Computed values

DFT (LDA) gives A15 trichromium silicide (under biaxial strain of -2.4% in the (001) plane) a density of states within about 0.2 eV of the Fermi level of 0.643 states/eV per atom.